HSE06+D3 predicts that As<sub>4</sub>S<sub>3</sub> (tetraarsenic trisulfide) (Pnma) has a theoretical energy gap of 2.53 eV.

r2SCANh gives CoAl<sub>2</sub>O<sub>4</sub> (cobalt aluminate) (Fd-3m) a magnetic moment of 0.00 μB/atom.